Simulation summary

Q: What does PBEsol give for CoAuSb4 (space group #10)?
A: The average volume per atom is 23 A^3/atom.